Task: estimate the r2SCAN+rVV10 result for tantalum in an interstitial position in BiSbTe$_{3}$ (No. 10) (ordered alloy) (remark: this charge state isn't settled).
Answer: distance from the Ta atom to its nearest neighbour, Te (charge +5) 2.65 Å, distance from the Ta atom to its nearest neighbour, Te (charge +3) 2.74 Å, distance from the Ta atom to its nearest neighbour, Te (charge +2) 2.79 Å, distance from the Ta atom to its nearest neighbour, Sb (charge +1) 2.76 Å and distance from the Ta atom to its nearest neighbour, Te (charge -1) 2.51 Å